First-principles data

We ran optB86b-vdW on r²SCAN geometries on Ge impurity in ditantalum carbide (P3̄m1) (chemical potentials bounded by the elemental phases or spontaneous vacancy formation, competing compounds not considered) (remark: the same calculation in r2SCAN missed its lab check) and found that its activation energy for Ta-vacancy-mediated diffusion at equilibrium under Ta-rich conditions, referenced to the most stable site is 8.55 eV and its equilibrium activation energy Q for diffusion via Ta vacancies in the C-rich limit, measured from its lowest-energy site is 7.25 eV.